Computed values

RPBE run on a Si dangling bond (backed by two Si and one Ge) near the interface of HfO2/SiO2 on Si0.75Ge0.25(001) strained to Si, 0.4 Å into the Si0.75Ge0.25 from interface 1, the upper (001) face of Si0.75Ge0.25 against SiO2, total charge 0, reaction: Si• + H2O → Si-OH + H (remark: one path at one site in one model; the released atom ends up bonded, not free; an end point may not be fully relaxed; not checked against measurements) finished: apparent activation energy relative to the separated neutral dangling bond and gas-phase H2O = 1.12 eV
DFT-PBEsol run on polar o-HfO2 with 18.8% of the cations replaced by In and 4.69% of the O sites left vacant as compensation, zero external stress, one special quasi-random Hf26In6O61 cell, domain-wall-free switching with interchange of the spacer and polar layers (remark: not checked against measurements) finished: energy barrier for polarization reversal = 49.2 meV per formula unit, E_reversed − E_initial (dopants fixed in place) = 40.2 meV per formula unit, spontaneous polarisation along c, taken as half the switched charge = 42.6 μC/cm²
RPBE + transition-state theory with r2SCAN vibrations run on ZrSi2 (Cmcm), 0.2 at.% excess Zr (remark: the same calculation in r2SCAN missed its lab check on diffusion in compounds; a lower path may exist) finished: E_a of the formula-unit net-transport diffusivity (not tracer) at 300 °C, ∥ a = 1.97 eV, log10 of the mass-transport (not tracer) diffusion coefficient of whole formula units in cm²/s at 100 °C along the a axis = -34.2, log10 of the mass-transport (not tracer) diffusion coefficient of whole formula units in cm²/s at 300 °C along the a axis = -24.9, log10 of the mass-transport (not tracer) diffusion coefficient of whole formula units in cm²/s at 400 °C along the a axis = -22.3
DFT-PBEsol run on polar orthorhombic (Pca21) Hf0.25Zr0.75O2 with Ge on 6.25% of the cation sites, stress-free, one quasi-random Zr23Hf7Ge2O64 cell, single domain, axis 1 the long one and 3 along the polarization as counted from fluorite (remark: not checked against measurements) finished: piezoelectric tensor component e33 = -1.71 C m⁻², piezoelectric tensor component e31 = -2.23 C m⁻², piezoelectric tensor component e32 = -1.88 C m⁻², piezoelectric tensor component e15 = -0.40 C m⁻², piezoelectric tensor component e24 = 0.97 C m⁻²
RPBE ΔSCF on r2SCAN+rVV10 geometries run on bare Cu(111) slab, C atom (bonded to 2 H and 2 C) of intact adsorbed Si(nPr)(OMe)3, surface concentration Γ = 0.67 nm⁻² (remark: not checked against measurements) finished: core-level C 1s binding-energy shift (relative to C bonded to 2 H and 2 C in gaseous Si(nPr)(OMe)3, after adding the adsorbate-free surface's work function) = -0.91 eV
scalar-relativistic r2SCAN run on an isolated pair of neutral Sr and Os atoms, lowest electronic state found, positive if the Os end is positive finished: permanent dipole moment (PDM) at R = 1.4 Å = -0.57 D, permanent dipole moment (PDM) at R = 1.5 Å = -1.21 D, permanent dipole moment (PDM) at R = 1.6 Å = -1.94 D, permanent dipole moment (PDM) at R = 1.8 Å = -5.71 D, permanent dipole moment (PDM) at R = 2 Å = -6.35 D, permanent dipole moment (PDM) at R = 2.2 Å = -6.96 D
DFT (LDA) run on polar orthorhombic (Pca21) Hf0.5Zr0.5O2 with Ga on 6.25% of the cation sites and F on 3.12% of the anion sites, stress-free, one quasi-random Hf15Zr15Ga2O62F2 cell, uniform polarization reversal through the tetragonal structure (remark: the same calculation in r2SCAN+rVV10 missed its lab check; the tetragonal structure is distorted; real films switch at far lower fields) finished: intrinsic coercive field from the maximum slope of the switching path, forward = 12.4 MV/cm, homogeneous-switching coercive field from the path's steepest slope, backward = 8.8 MV/cm
rev-vdW-DF2//r2SCAN+rVV10 run on W(110) (clean surface), reaction [C2H3O2]* + HfCp2Me2 → Me* + [C2H3O2]Hf(C5H5)2Me* (HfCp2Me2 = bis(cyclopentadienyl)dimethylhafnium) at a full inhibitor layer of acetic acid (bound by AcOH → C2H3O2* + ½ H2; 7.4 per nm²), 1.48 nm² supercell (remark: not checked against measurements; from a constrained structure, not a true saddle) finished: transition-state energy relative to the separated reactants = 7.05 eV, activation barrier from the adsorbed state = 7.45 eV
rev-vdW-DF2 run on the reaction CH2CHCHC* → CHCHCHC* + H* on Ru(0001) (remark: not checked against measurements) finished: surface reaction energy ΔE, each adsorbate in its own cell = -0.47 eV
hybrid DFT (HSE06) run on complex of one oxygen vacancy and 2 chlorine atoms near the a-Al2O3/a-InGaZnO4 interface, 0.2 angstroms inside the InGaZnO4 (amorphous) from interface 1 (remark: one site in one model) finished: net spin moment of the cell at charge +1 = 1 Bohr magnetons, Hirshfeld spin on the main spin-bearing atom, O, q = +1 = 0.64 Bohr magnetons
r2SCAN+rVV10 run on isolated Al atom on 2×1-reconstructed Si(100) with each dimer atom capped by one H (remark: this method missed its lab check on barriers) finished: adatom migration barrier for hopping in the second most favourable direction = 0.333 eV
PBE0-D3(BJ)//ωB97X-D3(BJ) run on the gas-phase dissociative ionization e⁻ + CF2BrI → CFBrI⁺ + F + 2 e⁻ finished: 0 K thermochemical limit for the reaction = 12.49 eV